Calculated properties

[r²SCAN+rVV10] Ca2PbSe3 (space group Immm): E above hull = 17 meV/atom, cohesive energy per atom = 4.37 eV/atom, D_calc = 5.37 g cm⁻³, heat of formation with spin-orbit effects included = -1.724 eV/atom
[DFT (r2SCAN)] Y2CuAu3Al4 (space group P-4m2): ρλ figure of merit along the worst transport axis = 18.8 ×10⁻¹⁶ Ω m²